AgPt$_{3}$Ni$_{2}$ (P4/mmm)
functional: r2SCAN
principal component of the electric field gradient at the nickel site: 3.21 ×10²¹ V/m²
EFG asymmetry parameter η at the Ni site: 0.00
Ni quadrupolar coupling magnitude: 12.6 MHz
Ni NQR frequency ν$_{NQR}$ (highest line): 6.29 MHz
principal component of the electric field gradient at the silver site: -2.60 ×10²¹ V/m²
EFG asymmetry parameter η at the Ag site: 0.00

TlIrO3 (R-3)
functional: r2SCAN+rVV10
principal component of the electric field gradient at the thallium site: 2.06 ×10²¹ V/m²
EFG asymmetry parameter η at the Tl site: 0.00
principal component of the electric field gradient at the oxygen site: -7.57 ×10²¹ V/m²
EFG asymmetry parameter η at the O site: 0.32
O quadrupolar coupling magnitude: 4.69 MHz
O NQR frequency ν$_{NQR}$ (highest line): 1.38 MHz

V$_{2}$BaNa$_{2}$O$_{7}$ (R32)
functional: r2SCAN
principal component of the electric field gradient at the sodium site: 2.29 ×10²¹ V/m²
EFG asymmetry parameter η at the Na site: 0.00
Na quadrupolar coupling magnitude: 5.77 MHz
Na NQR frequency ν$_{NQR}$ (highest line): 2.88 MHz
principal component of the electric field gradient at the barium site: -6.68 ×10²¹ V/m²
EFG asymmetry parameter η at the Ba site: 0.00

NbHf$_{2}$C$_{3}$ (P$\bar{3}$m1)
functional: r2SCAN
principal component of the electric field gradient at the hafnium site: 2.11 ×10²¹ V/m²
EFG asymmetry parameter η at the Hf site: 0.00
Hf quadrupolar coupling magnitude: 172 MHz
Hf NQR frequency ν$_{NQR}$ (highest line): 36.9 MHz
principal component of the electric field gradient at the niobium site: -2.92 ×10²¹ V/m²
EFG asymmetry parameter η at the Nb site: 0.00

ZnAuTi (P$\bar{6}$2m)
functional: r2SCAN
principal component of the electric field gradient at the titanium site: -2.47 ×10²¹ V/m²
EFG asymmetry parameter η at the Ti site: 0.68
Ti quadrupolar coupling magnitude: 14.8 MHz
Ti NQR frequency ν$_{NQR}$ (highest line): 3.01 MHz
principal component of the electric field gradient at the zinc site: 3.20 ×10²¹ V/m²
EFG asymmetry parameter η at the Zn site: 0.09

La3RhIn3Ge2 (P-62m)
functional: r2SCAN
principal component of the electric field gradient at the indium site: -15.7 ×10²¹ V/m²
EFG asymmetry parameter η at the In site: 0.16
In quadrupolar coupling magnitude: 293 MHz
In NQR frequency ν$_{NQR}$ (highest line): 48.8 MHz
principal component of the electric field gradient at the germanium site: -12.9 ×10²¹ V/m²
EFG asymmetry parameter η at the Ge site: 0.00

Al$_{5}$Co$_{4}$Fe (P4/mmm)
functional: r2SCAN
principal component of the electric field gradient at the iron site: -4.23 ×10²¹ V/m²
EFG asymmetry parameter η at the Fe site: 0.00

Sr3Ru(CN)3 (P63/m)
functional: r2SCAN
principal component of the electric field gradient at the strontium site: 6.08 ×10²¹ V/m²
EFG asymmetry parameter η at the Sr site: 0.58
Sr quadrupolar coupling magnitude: 44.9 MHz
Sr NQR frequency ν$_{NQR}$ (highest line): 7.27 MHz
principal component of the electric field gradient at the ruthenium site: 24.1 ×10²¹ V/m²
EFG asymmetry parameter η at the Ru site: 0.00

La2Pd5Sn3 (Ibam)
functional: r2SCAN
principal component of the electric field gradient at the lanthanum site: -1.65 ×10²¹ V/m²
EFG asymmetry parameter η at the La site: 0.86
La quadrupolar coupling magnitude: 8.21 MHz
La NQR frequency ν$_{NQR}$ (highest line): 1.62 MHz

Tl3InSe2 (C2/m)
functional: r2SCAN+rVV10
principal component of the electric field gradient at the indium site: -7.65 ×10²¹ V/m²
EFG asymmetry parameter η at the In site: 0.66
In quadrupolar coupling magnitude: 143 MHz
In NQR frequency ν$_{NQR}$ (highest line): 23.0 MHz

CuHf2S4 (Fd-3m)
functional: r2SCAN
principal component of the electric field gradient at the copper site: 0.00 ×10²¹ V/m²
principal component of the electric field gradient at the hafnium site: 4.08 ×10²¹ V/m²
EFG asymmetry parameter η at the Hf site: 0.00
Hf quadrupolar coupling magnitude: 333 MHz
Hf NQR frequency ν$_{NQR}$ (highest line): 71.3 MHz
principal component of the electric field gradient at the sulfur site: 2.43 ×10²¹ V/m²

In$_{4}$Mg$_{4}$Ca$_{5}$ (I4/m)
functional: r2SCAN
principal component of the electric field gradient at the magnesium site: 1.14 ×10²¹ V/m²
EFG asymmetry parameter η at the Mg site: 0.13
Mg quadrupolar coupling magnitude: 5.49 MHz
Mg NQR frequency ν$_{NQR}$ (highest line): 1.64 MHz
principal component of the electric field gradient at the indium site: -4.83 ×10²¹ V/m²
EFG asymmetry parameter η at the In site: 0.79

TaTiB (Cmcm)
functional: r2SCAN
principal component of the electric field gradient at the titanium site: -0.73 ×10²¹ V/m²
EFG asymmetry parameter η at the Ti site: 0.21
Ti quadrupolar coupling magnitude: 4.36 MHz
Ti NQR frequency ν$_{NQR}$ (highest line): 0.930 MHz
principal component of the electric field gradient at the tantalum site: -6.94 ×10²¹ V/m²
EFG asymmetry parameter η at the Ta site: 0.84

NaCrHf2F11 (P-1)
functional: r2SCAN+U
principal component of the electric field gradient at the sodium site: 1.40 ×10²¹ V/m²
EFG asymmetry parameter η at the Na site: 0.59
Na quadrupolar coupling magnitude: 3.51 MHz
Na NQR frequency ν$_{NQR}$ (highest line): 1.86 MHz
principal component of the electric field gradient at the chromium site: -7.16 ×10²¹ V/m²
EFG asymmetry parameter η at the Cr site: 0.20

Sc$_{2}$PTe$_{2}$ (R$\bar{3}$m)
functional: r2SCAN+rVV10
principal component of the electric field gradient at the scandium site: -0.95 ×10²¹ V/m²
EFG asymmetry parameter η at the Sc site: 0.00
Sc quadrupolar coupling magnitude: 5.06 MHz
Sc NQR frequency ν$_{NQR}$ (highest line): 1.08 MHz
principal component of the electric field gradient at the phosphorus site: -0.51 ×10²¹ V/m²
EFG asymmetry parameter η at the P site: 0.00

Tl-1212 Cu$_{2}$PrBa$_{2}$TlO$_{7}$
functional: r2SCAN+U
principal component of the electric field gradient at the thallium site: -57.2 ×10²¹ V/m²
EFG asymmetry parameter η at the Tl site: 0.00
principal component of the electric field gradient at the barium site: -8.49 ×10²¹ V/m²
EFG asymmetry parameter η at the Ba site: 0.00
Ba quadrupolar coupling magnitude: 48.4 MHz
Ba NQR frequency ν$_{NQR}$ (highest line): 24.2 MHz

ZrPt2Zn (Pmmn)
functional: r2SCAN
principal component of the electric field gradient at the zirconium site: 1.87 ×10²¹ V/m²
EFG asymmetry parameter η at the Zr site: 0.00
Zr quadrupolar coupling magnitude: 7.95 MHz
Zr NQR frequency ν$_{NQR}$ (highest line): 2.38 MHz
principal component of the electric field gradient at the zinc site: -1.71 ×10²¹ V/m²
EFG asymmetry parameter η at the Zn site: 0.79

C11H10Cl2N2O9 (P21212)
functional: r2SCAN+rVV10
principal component of the electric field gradient at the nitrogen site: 1.85 ×10²¹ V/m²
EFG asymmetry parameter η at the N site: 0.37
N quadrupolar coupling magnitude: 0.916 MHz
N NQR frequency ν$_{NQR}$ (highest line): 0.772 MHz
principal component of the electric field gradient at the chlorine site: -0.34 ×10²¹ V/m²
EFG asymmetry parameter η at the Cl site: 0.77

ZnPt$_{9}$Mg$_{2}$ (P4/mmm)
functional: r2SCAN
principal component of the electric field gradient at the magnesium site: 0.00 ×10²¹ V/m²
principal component of the electric field gradient at the zinc site: -0.02 ×10²¹ V/m²

InNi$_{3}$La$_{2}$Ge$_{4}$ (P$\bar{4}$m2)
functional: r2SCAN
principal component of the electric field gradient at the lanthanum site: 5.24 ×10²¹ V/m²
EFG asymmetry parameter η at the La site: 0.62
La quadrupolar coupling magnitude: 26.1 MHz
La NQR frequency ν$_{NQR}$ (highest line): 5.37 MHz
principal component of the electric field gradient at the indium site: -5.03 ×10²¹ V/m²
EFG asymmetry parameter η at the In site: 0.00

Zn$_{3}$Cu$_{3}$Mg (P6$_{3}$/m)
functional: r2SCAN
principal component of the electric field gradient at the magnesium site: -0.31 ×10²¹ V/m²
EFG asymmetry parameter η at the Mg site: 0.00
Mg quadrupolar coupling magnitude: 1.49 MHz
Mg NQR frequency ν$_{NQR}$ (highest line): 0.448 MHz
principal component of the electric field gradient at the copper site: 1.54 ×10²¹ V/m²
EFG asymmetry parameter η at the Cu site: 0.49

Zn$_{3}$RhCa$_{3}$ (C2/m)
functional: r2SCAN
principal component of the electric field gradient at the rhodium site: -3.42 ×10²¹ V/m²
EFG asymmetry parameter η at the Rh site: 0.15

Ra$_{2}$H$_{2}$Po (I4/mmm)
functional: r2SCAN+rVV10
principal component of the electric field gradient at the radium site: 12.5 ×10²¹ V/m²
EFG asymmetry parameter η at the Ra site: 0.00
principal component of the electric field gradient at the hydrogen site: -0.015 ×10²¹ V/m²
EFG asymmetry parameter η at the H site: 0.00
H quadrupolar coupling magnitude: 0.0011 MHz
H NQR frequency ν$_{NQR}$ (highest line): 0.0008 MHz

Co$_{2}$LiCl$_{6}$ (C2/c)
functional: r2SCAN+U+rVV10
principal component of the electric field gradient at the lithium site: 0.02 ×10²¹ V/m²
principal component of the electric field gradient at the cobalt site: 4.14 ×10²¹ V/m²
EFG asymmetry parameter η at the Co site: 0.89
Co quadrupolar coupling magnitude: 42.0 MHz
Co NQR frequency ν$_{NQR}$ (highest line): 8.24 MHz

Al$_{2}$CuMn (P4/mmm)
functional: r2SCAN
principal component of the electric field gradient at the manganese site: -0.35 ×10²¹ V/m²
EFG asymmetry parameter η at the Mn site: 0.00
Mn quadrupolar coupling magnitude: 2.77 MHz
Mn NQR frequency ν$_{NQR}$ (highest line): 0.830 MHz
principal component of the electric field gradient at the copper site: 3.16 ×10²¹ V/m²
EFG asymmetry parameter η at the Cu site: 0.00

Nb$_{2}$UK$_{3}$O$_{9}$ (P$\bar{3}$m1)
functional: r2SCAN+U
principal component of the electric field gradient at the niobium site: 0.64 ×10²¹ V/m²
EFG asymmetry parameter η at the Nb site: 0.00
Nb quadrupolar coupling magnitude: 4.99 MHz
Nb NQR frequency ν$_{NQR}$ (highest line): 0.831 MHz

Sb2TeSe2 (R-3m)
functional: r2SCAN+rVV10
principal component of the electric field gradient at the selenium site: -6.44 ×10²¹ V/m²
EFG asymmetry parameter η at the Se site: 0.00

Ga$_{4}$Pd$_{2}$RhSr (R$\bar{3}$m)
functional: r2SCAN
principal component of the electric field gradient at the strontium site: 1.17 ×10²¹ V/m²
EFG asymmetry parameter η at the Sr site: 0.00
Sr quadrupolar coupling magnitude: 8.66 MHz
Sr NQR frequency ν$_{NQR}$ (highest line): 1.44 MHz
principal component of the electric field gradient at the palladium site: -0.93 ×10²¹ V/m²
EFG asymmetry parameter η at the Pd site: 0.00

K2NaAlP2 (Ibam)
functional: r2SCAN+rVV10
principal component of the electric field gradient at the potassium site: -1.49 ×10²¹ V/m²
EFG asymmetry parameter η at the K site: 0.47
K quadrupolar coupling magnitude: 2.18 MHz
K NQR frequency ν$_{NQR}$ (highest line): 1.13 MHz
principal component of the electric field gradient at the sodium site: 1.20 ×10²¹ V/m²
EFG asymmetry parameter η at the Na site: 0.78

ZrFeRu2C (P4/mmm)
functional: r2SCAN
principal component of the electric field gradient at the ruthenium site: -5.56 ×10²¹ V/m²
EFG asymmetry parameter η at the Ru site: 0.40
Ru quadrupolar coupling magnitude: 61.9 MHz
Ru NQR frequency ν$_{NQR}$ (highest line): 18.0 MHz
principal component of the electric field gradient at the carbon site: 0.01 ×10²¹ V/m²

PtO2 (Cmce)
functional: r2SCAN+rVV10
principal component of the electric field gradient at the oxygen site: -8.19 ×10²¹ V/m²
EFG asymmetry parameter η at the O site: 0.02
O quadrupolar coupling magnitude: 5.07 MHz
O NQR frequency ν$_{NQR}$ (highest line): 1.52 MHz

Bi$_{3}$CuLa$_{5}$ (P6$_{3}$/mcm)
functional: r2SCAN+rVV10
principal component of the electric field gradient at the copper site: -1.13 ×10²¹ V/m²
EFG asymmetry parameter η at the Cu site: 0.00
Cu quadrupolar coupling magnitude: 6.01 MHz
Cu NQR frequency ν$_{NQR}$ (highest line): 3.00 MHz
principal component of the electric field gradient at the bismuth site: 10.1 ×10²¹ V/m²
EFG asymmetry parameter η at the Bi site: 0.96